Fe2Pt8Zn (space group C2/m, No. 12) by r2SCAN -> mean Bader atomic volume of iron 9.5 Å3, mean Bader atomic volume of platinum 16.6 Å3, mean Bader atomic volume of zinc 10.1 Å3